With DFT (r2SCAN), we obtain for an In atom (bonded to 5 O; 2.72 Å from the defect) at interstitial H (charge -1; as H on metal; nearest metals In at 2.1 Å, In at 2.1 Å, Zn at 2.7 Å, Ga at 2.7 Å and In at 2.7 Å) in a-InGaZnO$_{4}$ (remark: such values missed their lab check, which had only other elements; a learned potential made the glass; usually not the lowest form at this charge) a quadrupole coupling C_Q of ¹¹⁵In of 153 MHz and a field-gradient asymmetry η of 0.66.